Simulation summary

Formula & Space group & Theory & Absorption cross section per particle volume (C_abs/V) for a small sphere immersed in water, 400 to 700 nm [μm²/μm³] & Absorption cross section per particle volume (C_abs/V) for a small sphere immersed in water, 700 to 1350 nm [μm²/μm³] \\
\hline
Sc₆NiRu₅ & No. 71 & DFT (r2SCAN) & 15 & 8.9 \\